First-principles data

* O vacancy plus added NH near the interface between amorphous HfO$_{2}$ and the amorphous InGa$_{3}$Zn$_{2}$O$_{8}$ beneath it, 0.2 Å into the amorphous HfO2 from interface 1: HISS (remark: one site in one model; a metastable level in HSE06; the glass itself may hold the carrier; the passivant doesn't stay bonded at the defect; includes a wider rearrangement of the stack; the same calculation in HSE06 missed its lab check) (+4/+3) charge transition level above the VBM of amorphous InGa$_{3}$Zn$_{2}$O$_{8}$ 3.24 eV